Task: estimate the EAM (force field) result for orthorhombic MoNi₅ (space group No. 65).
Answer: shear modulus (Hill average) 53.87 GPa, Young's modulus (Hill average) 145.4 GPa, Poisson's ratio (Hill average) 0.350, longitudinal speed of sound in a polycrystal 4.985 km/s, transverse speed of sound in a polycrystal 2.395 km/s and elastic Debye temperature 355.4 K